DFT results

| compound | symmetry | system | method | remark | result |
|---|---|---|---|---|---|
| gas-phase oxidative addition of CH4 to Pt(CH3)2(CO) to form PtH(CH3)3(CO) | - | - | PW6B95-D3(BJ)//ωB97X-D3(BJ) | the same calculation in ωB97M-V missed its lab check on transition metals' reaction enthalpies; a species has a lower, rearranged form | 298 K reaction enthalpy 137.2 kJ mol⁻¹ |
| Mg-doped SiGe (F-43m, 7.3×10²⁰ cm⁻³, 3.12% of Si sites substituted) | - | ordered alloy, periodic array of neutral dopants, at the undoped r2SCAN lattice, no spin-orbit coupling | r²SCAN | the same calculation in HSE06 missed its lab check | calculated dopant-induced band-gap change ΔEg between host-derived band edges -0.202 eV |
| interstitial O near the interface of Al2SiO5 on GaN(0001) | - | 3.1 Å into the amorphous Al2SiO5 from interface 2, the N face, (000-1), of GaN against Al2SiO5, bonded to 1 Al + 1 O at charge +1, bonded to 1 Al + 1 Si at charge -2, Fermi level at the VBM of GaN, against O2 molecules | r²SCAN | one site in one model; not checked against measurements | defect formation energy E_f for q = +1 1.08 eV; defect formation energy E_f for q = 0 0.72 eV |
| a free-standing (001) film of 6 cation layers cut from polar orthorhombic (Pca21) Hf0.5Zr0.5O2 | - | polar axis c, Hf and Zr in alternate planes, 1×2 cell, with 2 × (OH⁻ added on the positive face and H⁺ added on the negative face), doped with 1 Si for Hf per 53 Å² cell, dopants in the outermost cation layer at the polarization's positive face | r²SCAN+rVV10 | not checked against measurements | average bond-vector distortion on doping, cation layer 1 counted from the P⁺ face 0.23 Å; average bond-vector distortion on doping, cation layer 2 counted from the P⁺ face 0.11 Å; average bond-vector distortion on doping, cation layer 3 counted from the P⁺ face 0.04 Å; average bond-vector distortion on doping, cation layer 4 counted from the P⁺ face 0.01 Å; average bond-vector distortion on doping, cation layer 5 counted from the P⁺ face 0.01 Å; average bond-vector distortion on doping, cation layer 6 counted from the P⁺ face 0.00 Å |
| wurtzite-structure AlN containing 12.5 at.% calcium and 12.5 at.% tin relative to total cations | - | stress-free, one quasi-random Al36Ca6Sn6N48 cell, uniform polarization reversal through the layered hexagonal structure | r²SCAN+rVV10 | - | volume per cation site at the transition state 22.12 Å³; c/a ratio at the transition state 1.283; calculated band-gap energy (at the transition state) 1.62 eV |
| adsorbate-free Ta(110) surface | - | ordered monolayer of the amine C4H11N (R-NH2 → RNH2*, R = butyl) | r²SCAN+rVV10 on rev-vdW-DF2 geometries | not checked against measurements; a small difference, which magnifies errors | reaction energy per additional molecule as coverage goes from 3.72 to 4.35 nm⁻² (negative if favourable) -1.2 eV; reaction energy per additional molecule as coverage goes from 4.35 to 5.21 nm⁻² (negative if favourable) -0.7 eV |
| acac adsorbed on Al-terminated NiAl(100) | - | acac: acetylacetonate | rev-vdW-DF2 | - | d_min(C–Al), adsorbate C to surface Al 2.00 Å; d_min(O–Al), adsorbate O to surface Al 1.82 Å; maximum C–C bond distance in the adsorbate 1.57 Å; d_max(C-O) within the adsorbate 1.55 Å |
| zinc-blende GaAs | F-43m | B on Ga's site next to O on As's site, charge 0, spin 1/2, about C3v symmetry, nucleus: As with 4 Ga at 2.45 to 2.46 Å, 5.85 Å from the atom with the most spin, mean of 3 alike | r²SCAN on HSE06 geometries | this charge is never the stable one; the isotropic part lacks core polarization; in a test radical the isotropic part was over 25% off the all-electron value | A_iso(⁷⁵As) 74.3 MHz; b(⁷⁵As) (anisotropic hf term, A∥ = a + 2b) 6.81 MHz |
| amorphous InGaZnO4 with 6.9 OH/nm² | - | band of the Si-H stretch of SiH2 bonded to N and O (the lower in wavenumber of 2 such; one mode per cell) at the reacting site before the step O-SiH2(NHtBu)* + H2O → O-SiH2(OH)* + tBuNH2 (earlier: SiH2(NHtBu)2 binds at O-H and loses NHtBu as tBuNH2), 1.2 nm² cell | r²SCAN+rVV10 | one small patch, and a learned potential made the glass | d_avg of the bonds involved in the stretching mode 1.493 Å; Cartesian harmonic force constant k coupling the two atoms along their bond 15.3 eV/Å² |
| otherwise clean (110)-oriented InP surface | - | reaction AsH3(g) + CH3* → AsH2* + CH4(g) (exchange with a surface group; the molecule's H atom bonds to the surface group's C atom, and the rest of the molecule stays on the surface) at a surface In atom, a neighbouring P bears H, 1.47 nm² cell | transition-state theory on rev-vdW-DF2//r²SCAN+rVV10 | not checked against measurements | log10 of the gas-surface reaction rate in s⁻¹ per free site at a reactant gas pressure of 1 Torr and 400 °C -0.8; log10 of the gas-surface reaction rate in s⁻¹ per free site at a reactant gas pressure of 1 Torr and 550 °C -0.3; log10 of the gas-surface reaction rate in s⁻¹ per free site at a reactant gas pressure of 1 Torr and 700 °C 0.1; log10(k/s⁻¹) from the adsorbed state at 400 °C 5.6; log10(k/s⁻¹) from the adsorbed state at 550 °C 6.7; log10(k/s⁻¹) from the adsorbed state at 700 °C 7.5 |
| aqueous cleavage of the Ge-Si bond of Ge(OH)-Si at a corner of a ten-atom cage cut from silicon and capped with H, as on a (111) face, with Si elsewhere (a cluster model of SiGe) by HF2⁻ | - | 3 further explicit waters, etchant at 1 mol/L, direct path with no adduct | PBE0-D3(BJ)/SMD//B3LYP-D4 | this method missed its lab check | relative Gibbs energy of the pre-reactive complex (25 °C, separated reactants as zero) 19.9 kJ mol⁻¹; ΔG(25 °C) for separated reactants → TS (Ge–Si cleavage with Ge–F formation and 2 H transfers) 150.2 kJ mol⁻¹; relative Gibbs energy of the post-reaction complex (25 °C, separated reactants as zero) 39.6 kJ mol⁻¹ |
| amorphous Ga-Zn oxide (Ga:Zn = 2:1) | - | Ga atom (bonded to 4 O; 3.93 Å from the defect) at interstitial H (charge -1; as a hydroxyl; nearest metals Zn at 2.3 Å, Ga at 2.4 Å, Ga at 2.5 Å, Zn at 2.6 Å and Ga at 3.3 Å) | LAK on r²SCAN geometries | such values missed their lab check; a learned potential made the glass; it may ionize in a larger cell; metals trap two of the electrons | NQCC C_Q for Ga-71 -14.4 MHz |
| water-only wet etch step on an oxidized Hf nitride surface (cluster HfF3-NHHf(OH)3, Hf-N bond hydrolyzed) | - | 3 further explicit waters, in pure water, hydrolysis | ωB97M-V/SMD//B3LYP-D4 | this method missed its lab check; the metal has fewer neighbors than in many solids, so may react far more easily than its film; the metal may hold too few waters; ωB97M-V's barriers on metals are below measured ones; forms with a further bridge, which can be much lower, were left out | ΔG‡ at 25 °C (maximum rise in G from the reactants or any prior minimum) 60.2 kJ mol⁻¹; log₁₀(k_TST/s⁻¹) per bond (pure H₂O, 25 °C) 2.3 |
| c-BN | - | vanadium-for-boron substitution, charge +1, spin 1/2, about D2d symmetry, nucleus: V with 4 N at 1.79 Å, part of the defect and with the most spin | HSE | not checked against measurements | ⁵¹V nuclear quadrupole coupling constant (NQCC) -7.78 MHz; η 0.00 |
| monoclinic HfO2 | - | pair made of a niobium-for-hafnium substitution and a tin-for-hafnium substitution, charge -2, spin 1/2, about C1 symmetry, nucleus: Hf with 7 O at 2.04 to 2.25 Å, 3.54 Å from the atom with the most spin | PBEsol on HSE06 geometries | hardly checked against measurements for such a metal; the isotropic part lacks core polarization | isotropic hyperfine coupling constant of ¹⁷⁷Hf 5.92 MHz; dipolar ¹⁷⁷Hf hyperfine coupling constant T (A∥ = a_iso + 2T) 0.26 MHz |
| reaction Co(tmeda)Cl* + Al(C2H5)3Cl* → Co(tmeda)(C2H5)Cl* + Al(C2H5)2Cl* on Al/Co-terminated CoAl(110) | - | tmeda: tetramethylethylenediamine | rev-vdW-DF2 | this method missed its lab check; the program warned about an electronic state; only an estimate, as no saddle converged | activation barrier from reactants adsorbed at infinite separation 2.22 eV |
| amorphous indium-zinc oxide (2:1 In:Zn) | - | In atom (bonded to 5 O; to 6 O without the defect; 2.37 Å from the defect) at an O vacancy holding one H (charge +1; as H on metal; the missing O was bonded to 4 In; nearest metals In at 2.1 Å, In at 2.2 Å, In at 2.4 Å, In at 2.8 Å and Zn at 3.7 Å) | r²SCAN | not checked against measurements; a learned potential made the glass; the structure isn't a minimum in HSE06; without the cell's charged background, about 0.2 eV higher per unit of positive charge; with the core hole its sign may differ | initial-state In 1s core-level binding energy shift relative to the In average in the defect-free film 0.27 eV; defect-induced initial-state shift in the In 1s binding energy of the same atom 0.25 eV |
| polar Pca2₁ phase of Hf0.5Zr0.5O2 with 6.25 cat.% Al and 6.25 cat.% Ta | - | (001) film at 0% biaxial strain, one quasi-random Hf14Zr14Al2Ta2O64 cell, uniform polarization reversal through the tetragonal structure | GGA-PBEsol | the same calculation in r2SCAN+rVV10 missed its lab check; the tetragonal structure is distorted; real films switch at far lower fields | Ec,int from the path's maximum slope, forward direction 10.6 MV/cm; Ec (intrinsic, max. path slope, backward) 11.0 MV/cm |
| rutile TiO2 | P42/mnm | technetium-for-titanium substitution, charge +1, spin 1, about C2 symmetry, nucleus: O with 2 Ti at 1.94 Å and 1 Tc at 2.04 Å, 2.04 Å from the atom with the most spin | HSE | - | smallest-magnitude principal value of the ¹⁷O hyperfine tensor -2.37 MHz; ¹⁷O principal hyperfine coupling constant (middle by magnitude) 2.72 MHz; oxygen-17 hyperfine interaction tensor eigenvalue farthest from zero 3.39 MHz; core-polarization contribution to the ¹⁷O isotropic hyperfine coupling constant 0.66 MHz |
| single Ti adatom supported on a WS2 monolayer sheet | - | - | rev-vdW-DF2 | the same calculation in r2SCAN+rVV10 missed its lab check on metal adatoms; a closer site of lower spin may have been missed; the adatom is metastable, as it's lower once it enters or rearranges the surface | adsorption energy relative to the free atom (negative = bound) -2.176 eV |
| wet-etch step in which aqueous HF2⁻ breaks the Ta-O bond of the Ta2O5 cluster model TaO(OH)2-OTaO(OH)2 | - | 6 further explicit waters, etchant at 1 mol/L, a path on which the metal first binds the new group | ωB97M-V/C-PCM//B3LYP-D4 | this method missed its lab check; includes the metal's uptake of water; the metal may hold too few waters; forms with a further bridge, which can be much lower, were left out | relative Gibbs energy of the pre-reactive complex (25 °C, separated reactants as zero) -168.5 kJ mol⁻¹; ΔG_TS1 relative to the sum of the isolated reactants (Ta–F bond making, T = 25 °C) -119.0 kJ mol⁻¹; Gibbs free energy of the first intermediate (bond intact, new non-water ligand on the metal) relative to the separated reactants at 25 °C -191.2 kJ mol⁻¹; Gibbs free energy of TS2 (Ta–F bond formation and 2 H transfers) relative to the separated reactants at 25 °C -144.8 kJ mol⁻¹; G(INT2) − G(separated reactants) at 25 °C (bond intact, new non-aqua ligand on the metal) -236.9 kJ mol⁻¹; free energy of the third activated complex (H transfer) relative to the sum of the individual reactant free energies at 25 °C -178.2 kJ mol⁻¹ |
| amorphous indium-gallium oxide (1:2 In:Ga) | - | O atom (bonded to 1 In and 2 Ga at 1.83 to 2.14 Å), defect-free, quenched sample 3 | r²SCAN | such values missed their lab check; a learned potential made the glass | C_Q(¹⁷O) 4.89 MHz; quadrupole asymmetry parameter η 0.14 |
| β-Si3N4(0001) (NH2: 6.0 nm⁻², NH: 6.0 nm⁻²) | - | etch step (*N)2SiF2 + HCl(g) + H2O(g) → (*N)SiClF2 + *NH + H2O(g) (HCl breaking the Si-N back bond, with H2O as the proton's relay; once the site has reacted with 1 HF; the site also has a dative bond to *NH2), 1.50 nm² cell | r²SCAN+rVV10 | - | change in outward dipole moment per cell after the reaction step and removal of any gaseous product, relative to the surface before the step -0.49 e Å |
| interstitial N2 molecule in a-InZnO with In:Zn = 5:1 | - | mean over sites beside voids | r²SCAN + transition-state theory | a learned potential made the glass; not checked against measurements; a lower hop is often missed; one hop doesn't show how mobile it is | log10 of the lowest-barrier hop rate per second for N2 migration, charge 0, at 100 °C -11.6; log10 of the lowest-barrier hop rate per second for N2 migration, charge 0, at 250 °C -4.7; log10 of the lowest-barrier hop rate per second for N2 migration, charge 0, at 400 °C -0.8 |